Relaxed structures from a DFT study of Nb on Pt's site at the 1/2⟨110⟩ edge dislocation in Pt (Fm-3m)

They can include metastable forms and reference structures, such as a clean host or a free molecule. Learned potentials proposed many of the starting structures, and made any amorphous part.

The defect in the perfect supercell (NbPt287), relaxed in PBEsol with the first 48 atoms held:
288
Lattice="22.173 0 0 11.0865 20.3671 0 0 0 9.6012" pbc="T T T"
Pt 5.543 6.789 0
Pt 8.315 6.789 0
Pt 11.087 6.789 0
Pt 13.858 6.789 0
Pt 9.701 2.263 0.8
Pt 18.016 9.052 0.8
Pt 20.787 9.052 0.8
Pt 23.559 9.052 0.8
Pt 20.787 15.841 0.8
Pt 8.315 4.526 1.6
Pt 11.087 4.526 1.6
Pt 19.401 11.315 1.6
Pt 22.173 11.315 1.6
Pt 9.701 0 2.4
Pt 6.929 6.789 2.4
Pt 9.701 6.789 2.4
Pt 12.472 6.789 2.4
Pt 20.787 13.578 2.4
Pt 16.63 9.052 3.2
Pt 19.401 9.052 3.2
Pt 22.173 9.052 3.2
Pt 24.945 9.052 3.2
Pt 9.701 4.526 4.001
Pt 20.787 11.315 4.001
Pt 5.543 6.789 4.801
Pt 8.315 6.789 4.801
Pt 11.087 6.789 4.801
Pt 13.858 6.789 4.801
Pt 9.701 2.263 5.601
Pt 18.016 9.052 5.601
Pt 20.787 9.052 5.601
Pt 23.559 9.052 5.601
Pt 20.787 15.841 5.601
Pt 8.315 4.526 6.401
Pt 11.087 4.526 6.401
Pt 19.401 11.315 6.401
Pt 22.173 11.315 6.401
Pt 9.701 0 7.201
Pt 6.929 6.789 7.201
Pt 9.701 6.789 7.201
Pt 12.472 6.789 7.201
Pt 20.787 13.578 7.201
Pt 16.63 9.052 8.001
Pt 19.401 9.052 8.001
Pt 22.173 9.052 8.001
Pt 24.945 9.052 8.001
Pt 9.701 4.526 8.801
Pt 20.787 11.315 8.801
Pt 5.546 0 -0.001
Pt 8.317 0.003 0.002
Pt 11.085 0.003 0.002
Pt 13.856 0 -0.001
Pt 16.629 6.792 -0.001
Pt 16.63 13.578 -0.001
Pt 19.401 13.577 0
Pt 22.173 13.577 0
Pt 1.392 2.273 0.804
Pt 4.156 2.264 0.8
Pt 6.928 2.263 0.801
Pt 12.475 2.263 0.801
Pt 15.246 2.264 0.799
Pt 18.011 2.272 0.804
Pt 20.788 2.253 0.8
Pt 6.93 9.054 0.8
Pt 9.701 9.054 0.801
Pt 12.472 9.054 0.799
Pt 15.244 9.054 0.799
Pt 26.331 9.054 0.799
Pt 12.482 15.836 0.803
Pt 15.249 15.84 0.799
Pt 18.018 15.842 0.799
Pt 23.556 15.841 0.8
Pt 26.326 15.84 0.798
Pt 29.094 15.836 0.802
Pt 9.701 15.866 0.78
Pt 2.779 4.539 1.604
Pt 5.546 4.527 1.601
Pt 13.856 4.527 1.601
Pt 16.623 4.538 1.604
Pt 19.4 4.526 1.596
Pt 22.175 4.527 1.596
Pt 8.316 11.317 1.601
Pt 11.086 11.317 1.601
Pt 13.857 11.316 1.599
Pt 16.629 11.317 1.6
Pt 24.945 11.317 1.599
Pt 27.718 11.316 1.599
Pt 11.074 18.105 1.575
Pt 13.859 18.102 1.583
Pt 16.633 18.104 1.596
Pt 19.403 18.105 1.604
Pt 22.172 18.105 1.604
Pt 24.942 18.104 1.597
Pt 27.716 18.102 1.582
Pt 30.502 18.104 1.574
Pt 6.926 0 2.401
Pt 12.476 0 2.4
Pt 20.788 0.004 2.414
Pt 4.16 6.792 2.401
Pt 15.242 6.792 2.401
Pt 18.016 6.792 2.4
Pt 20.787 6.791 2.395
Pt 23.558 6.792 2.4
Pt 9.701 13.569 2.407
Pt 12.471 13.577 2.401
Pt 15.241 13.58 2.401
Pt 18.014 13.579 2.401
Pt 23.56 13.579 2.4
Pt 26.333 13.58 2.4
Pt 29.103 13.576 2.401
Pt 12.466 20.363 2.395
Pt 15.238 20.365 2.395
Pt 26.337 20.365 2.394
Pt 29.109 20.362 2.394
Pt 2.77 2.264 3.198
Pt 5.541 2.261 3.2
Pt 8.315 2.263 3.2
Pt 11.088 2.262 3.2
Pt 13.861 2.261 3.2
Pt 16.632 2.265 3.197
Pt 19.401 2.265 3.2
Pt 22.174 2.266 3.2
Pt 8.314 9.049 3.2
Pt 11.087 9.049 3.2
Pt 5.543 9.051 3.199
Pt 13.859 9.051 3.199
Pt 11.087 15.846 3.188
Pt 13.858 15.842 3.203
Pt 16.628 15.843 3.201
Pt 19.401 15.842 3.201
Pt 22.174 15.841 3.201
Pt 24.948 15.843 3.201
Pt 27.717 15.843 3.202
Pt 30.487 15.846 3.188
Pt 4.159 4.526 4.003
Pt 6.929 4.525 4.001
Pt 12.472 4.524 4.001
Pt 15.243 4.527 4.002
Pt 18.016 4.529 3.998
Pt 20.787 4.539 3.99
Pt 23.559 4.53 3.998
Pt 6.929 11.312 4.001
Pt 9.701 11.302 4.009
Pt 12.472 11.312 4.001
Pt 15.245 11.314 3.998
Pt 18.015 11.316 4
Pt 23.559 11.316 4
Pt 26.329 11.315 3.997
Pt 12.486 18.104 3.999
Pt 15.242 18.104 3.999
Pt 18.011 18.104 4
Pt 20.787 18.104 4
Pt 23.564 18.104 4
Pt 26.333 18.105 4
Pt 29.088 18.105 3.999
Pt 31.874 18.105 3.999
Pt 2.772 -0.002 4.796
Pt 5.541 -0.002 4.799
Pt 8.314 -0.001 4.799
Pt 11.087 -0.001 4.799
Pt 13.86 -0.002 4.798
Pt 16.63 -0.001 4.796
Pt 16.629 6.79 4.801
Pt 19.401 6.792 4.8
Pt 22.174 6.792 4.8
Pt 24.945 6.79 4.801
Pt 8.314 13.576 4.798
Pt 11.087 13.576 4.798
Pt 13.856 13.577 4.802
Pt 16.626 13.58 4.801
Pt 19.4 13.579 4.801
Pt 22.174 13.579 4.8
Pt 24.948 13.58 4.8
Pt 27.718 13.577 4.801
Pt 11.088 20.364 4.81
Pt 30.487 20.363 4.81
Pt 1.385 2.265 5.598
Pt 4.155 2.261 5.599
Pt 6.928 2.262 5.6
Pt 12.474 2.261 5.6
Pt 15.246 2.261 5.599
Pt 18.017 2.265 5.598
Pt 20.787 2.273 5.592
Pt 6.93 9.049 5.601
Pt 12.472 9.049 5.6
Pt 15.246 9.049 5.6
Pt 26.329 9.049 5.6
Pt 9.701 9.05 5.605
Pt 9.7 15.838 5.584
Pt 12.465 15.847 5.604
Pt 15.237 15.844 5.606
Pt 18.012 15.841 5.6
Pt 23.562 15.841 5.6
Pt 26.337 15.844 5.604
Pt 29.109 15.846 5.604
Pt 2.771 4.526 6.401
Pt 5.543 4.524 6.401
Pt 13.859 4.524 6.401
Pt 16.631 4.526 6.4
Pt 19.402 4.525 6.398
Pt 22.172 4.525 6.398
Pt 8.313 11.315 6.403
Pt 11.088 11.315 6.403
Pt 13.865 11.303 6.396
Pt 16.631 11.314 6.399
Pt 24.942 11.314 6.399
Pt 27.709 11.302 6.396
Pt 11.073 18.105 6.424
Pt 13.859 18.107 6.417
Pt 16.632 18.104 6.403
Pt 19.403 18.103 6.397
Pt 22.172 18.103 6.396
Pt 24.942 18.104 6.404
Pt 27.716 18.107 6.416
Pt 30.501 18.105 6.423
Pt 1.395 0.006 7.196
Pt 4.163 0.001 7.201
Pt 6.932 0 7.2
Pt 12.47 -0.001 7.201
Pt 15.239 0.001 7.2
Pt 18.006 0.006 7.196
Pt 4.157 6.787 7.201
Pt 15.244 6.787 7.201
Pt 18.016 6.787 7.201
Pt 20.787 6.787 7.199
Pt 23.558 6.787 7.2
Pt 9.701 13.589 7.199
Pt 12.477 13.569 7.195
Pt 15.242 13.577 7.2
Pt 18.013 13.578 7.2
Pt 23.56 13.578 7.2
Pt 26.332 13.577 7.199
Pt 29.097 13.569 7.194
Pt 31.874 20.343 7.218
Pt 2.772 2.265 8.002
Pt 5.543 2.263 8.002
Pt 8.315 2.264 8.001
Pt 11.087 2.264 8.001
Pt 13.858 2.263 8.001
Pt 16.629 2.265 8.001
Pt 19.402 2.253 8.001
Pt 22.172 2.253 8
Pt 5.543 9.049 8.002
Pt 13.859 9.049 8.001
Pt 8.315 9.054 8.003
Pt 11.087 9.054 8.003
Pt 13.851 15.843 8.006
Pt 16.632 15.841 8.001
Pt 19.403 15.838 7.998
Pt 22.172 15.838 7.998
Pt 24.943 15.841 8
Pt 27.723 15.843 8.005
Pt 11.072 15.866 8.006
Pt 30.502 15.866 8.006
Pt 4.157 4.526 8.803
Pt 6.929 4.526 8.801
Pt 12.473 4.526 8.801
Pt 15.244 4.527 8.802
Pt 18.015 4.525 8.801
Pt 20.787 4.518 8.799
Pt 23.559 4.525 8.8
Pt 6.929 11.316 8.8
Pt 9.701 11.323 8.801
Pt 12.473 11.317 8.8
Pt 15.244 11.315 8.799
Pt 18.015 11.315 8.801
Pt 23.559 11.315 8.801
Pt 26.331 11.315 8.799
Pt 12.443 18.105 8.801
Pt 15.262 18.105 8.801
Pt 18.035 18.105 8.8
Pt 20.787 18.104 8.801
Pt 23.539 18.103 8.802
Pt 26.313 18.104 8.799
Pt 29.132 18.104 8.799
Nb 31.874 18.104 8.799
Pt 2.766 -0.001 9.595
Pt 16.636 -0.002 9.594
Pt 19.401 6.787 9.598
Pt 22.173 6.788 9.598
Pt 24.945 6.792 9.6
Pt 8.316 13.588 9.599
Pt 11.086 13.588 9.599
Pt 13.859 13.576 9.599
Pt 24.945 13.578 9.6
Pt 27.716 13.576 9.599
Pt 11.072 20.343 9.594
Pt 30.503 20.343 9.593
